Simulation summary

Task: estimate the HSE06 hybrid DFT result for Br$_4$Rb$_2$V (I4/mmm).
Answer: calculated E$_g$ (direct) 3.78 eV

Q: What does r2SCAN meta-GGA give for Y2Ag7Al3 (P2/m)?
A: The C$_{11}$ is 153 GPa, the C$_{12}$ is 67.5 GPa, the C$_{13}$ is 64.8 GPa, the C$_{22}$ is 182 GPa, the C$_{23}$ is 62.3 GPa and the C$_{33}$ is 154 GPa.

Task: estimate the r2SCAN meta-GGA result for CaBi2O4 (R3m).
Answer: dE_g/dP -5.0 meV/GPa, calculated hydrostatic deformation potential of the gap (dE_g/dlnV) 0.51 eV, calculated slope of the minimum direct gap vs. ln(V/V$_0$) -0.53 eV and bulk modulus 102 GPa

Q: What does r2SCAN + spin-orbit coupling give for H$_6$Na$_2$O$_6$Ti (R-3)?
A: The r²SCAN bandgap including SOC is 3.78 eV.